Simulation summary

r2SCAN+D4 gives the (010) surface of ordered Hg₀.₅Zn₀.₅S₀.₂₅Te₀.₇₅ in Cm (6.5 Å thin film) an IP of 5.61 eV.

WC+SOC predicts that Ca substituting for Sc (next to 5 S and 1 Se) in Sc4S5Se in C2/m (12.5% Ca) has a calculated ε(lowest unoccupied) − ε(highest occupied) of 0.000 eV.

DFT (PBEsol) predicts that Ga_Ir (q = 0) (site 3 of 3) in Ca₂Ga₃Ir₄Zn in P4̄m2 (supercell size: 30 atoms) has a mean radial displacement of the defect's first coordination shell (positive outward) of 0.051 angstrom and a maximum displacement of a host atom from its unrelaxed position of 0.120 angstrom.

DFT-LDA gives Ti_Sb in tetradymite-type Sb₂SeTe₂ (1 of 14 replaced) (remark: doubtful: the moment doesn't fit the electron count, so bands are partly filled on this k-mesh) a total spin magnetic moment of the cell of 0.739 Bohr magnetons and a largest atomic spin magnetic moment of 0.489 Bohr magnetons.

vdW-DF3-opt2 gives the (110) surface of Bi₄CaY₃ in P2/c (11.2 Å thin film) a work function of 4.52 eV.

DFT (PBEsol) predicts that EuCuGa3 in I4mm (remark: not the ground state) has a D(E) averaged from about 0.2 eV below to about 0.2 eV above EF of 1.257 states/eV per atom, a spin polarization near the Fermi level of 73.37 % and a largest atomic spin magnetic moment of 6.696 Bohr magnetons.

DFT (PBEsol) predicts that the (110) surface of Fe₄Ti₃V in P4/mmm (10.2 Å thin film) has a work function of 4.56 eV.

r2SCAN meta-GGA gives the (110) surface of ordered ZrIn₀.₅Al₀.₅ in Pmmm (10.0 Å thin film) a work function of 4.14 eV.

vdW-DF3-opt2 predicts that the (100) surface of Ga₂MgY₂ in P4/mbm (3.7 Å thin film) has a D(E) averaged from about 0.2 eV below to about 0.2 eV above EF of 1.236 states/eV per atom.

N12 gives the (112̄0) surface of AlCdSSb in R3m (4.3 Å thin film) (remark: doubtful: it includes the strain energy of another functional's geometry) a surface energy per unit area of 0.30 J m⁻².

r2SCAN+D3(BJ) gives a neutral La vacancy (site 3 of 5) in La12Y3In in P4/mmm (32-atom cell) (remark: doubtful: the cells may differ in a second way, such as a distortion that only some of them made, so their differences needn't come from the stated change) a D(E) averaged from about 0.4 eV below to about 0.4 eV above EF of 1.273 states/eV per atom.

rSCAN predicts that Pb₃Se₂Sn₂Te₃ in C2/m has a calculated band gap of 0.31 eV.